DFT results

compound & symmetry & functional & result \\
\hline
C$_4$HfZr$_3$ & Pm-3m, No. 221 & r2SCAN & bulk modulus 234 GPa \\
Hf$_4$KS$_{18}$Sb$_3$Ta$_2$ & C2/m, No. 12 & r2SCAN & volume 29.7 Å³/atom \\